{"compound": "L12 Pt3In", "system": "+3.6% strain along the [001] axis, no transverse cell relaxation", "method": "r²SCAN+SOC", "mean density of states in a window of roughly ±0.2 eV centred on E_F [states/eV per atom]": 0.723, "average band velocity magnitude at E_F [10⁵ m/s]": 3.424, "strain-induced change in total energy [meV atom⁻¹]": 17.62, "uniaxial stress (tension positive) [GPa]": 9.253}
{"compound": "monoclinic Sc3SeS", "space_group": "P2/m, no. 10", "method": "r²SCAN+SOC", "mean density of states in a window of roughly ±0.2 eV centred on E_F [states/eV per atom]": 0.761}
{"compound": "cubic MgZrCuAg", "space_group": "F-43m, no. 216", "system": "keeping the MgZrAuAg lattice", "method": "hybrid DFT (HSE06)", "mean density of states in a window of roughly ±0.2 eV centred on E_F [states/eV per atom]": 0.416, "average band velocity magnitude at E_F [10⁵ m/s]": 5.198}
{"compound": "orthorhombic La2AgMg", "space_group": "Amm2, no. 38", "method": "vdW-DF", "remark": "doubtful: it relaxed to a cell whose proportions differ from the given one's by over 8%", "mean density of states in a window of roughly ±0.2 eV centred on E_F [states/eV per atom]": 1.310, "average band velocity magnitude at E_F [10⁵ m/s]": 2.131, "Hill-averaged shear modulus G_H [GPa]": 11.88, "Young's modulus (Voigt–Reuss–Hill average) [GPa]": 31.95, "polycrystalline Poisson's ratio ν (Hill average)": 0.345, "v_L (polycrystal) [km s⁻¹]": 3.031}
{"compound": "monoclinic NbW3Al4", "space_group": "Pm, no. 6", "method": "r²SCAN+rVV10", "mean density of states in a window of roughly ±0.2 eV centred on E_F [states/eV per atom]": 0.425}
{"compound": "PbGeSi", "space_group": "C2/m", "system": "on the lattice of SnGeSi", "method": "DFT (r2SCAN)", "mean density of states in a window of roughly ±0.2 eV centred on E_F [states/eV per atom]": 0.073}
{"compound": "rhombohedral Ir2Cu2Ni", "space_group": "R-3m, no. 166", "system": "keeping the Ir2Cu2Pd lattice", "method": "DFT (r2SCAN)", "mean density of states in a window of roughly ±0.2 eV centred on E_F [states/eV per atom]": 0.880, "spin polarization P close to the Fermi level [%]": -21.43, "largest local spin magnetic moment μ_spin [μB]": 0.597}
{"compound": "orthorhombic Y2RhGe", "space_group": "Amm2, no. 38", "system": "keeping the Y2AuGe lattice", "method": "hybrid DFT (HSE06)", "mean density of states in a window of roughly ±0.2 eV centred on E_F [states/eV per atom]": 0.617, "average band velocity magnitude at E_F [10⁵ m/s]": 3.759}
{"compound": "cubic RhIn2", "space_group": "Fm-3m, no. 225", "method": "SCAN", "mean density of states in a window of roughly ±0.2 eV centred on E_F [states/eV per atom]": 0.490, "average band velocity magnitude at E_F [10⁵ m/s]": 8.887}
{"compound": "orthorhombic Ti2TaMo3", "space_group": "Cmmm, no. 65", "method": "DFT (LDA)", "mean density of states in a window of roughly ±0.2 eV centred on E_F [states/eV per atom]": 1.384}
{"compound": "orthorhombic Sc4AsSe3", "space_group": "Cmmm, no. 65", "system": "biaxial ε_∥ = +1%, (001) plane", "method": "hybrid DFT (HSE06)", "mean density of states in a window of roughly ±0.2 eV centred on E_F [states/eV per atom]": 0.405, "strain-induced change in total energy [meV atom⁻¹]": 1.963, "average in-plane stress (σ_xx + σ_yy)/2 (tensile > 0) [GPa]": 1.596}
{"compound": "rhombohedral Hf2SnN", "space_group": "R3m, no. 160", "method": "LDA+SOC", "mean density of states in a window of roughly ±0.2 eV centred on E_F [states/eV per atom]": 0.359, "average band velocity magnitude at E_F [10⁵ m/s]": 6.478}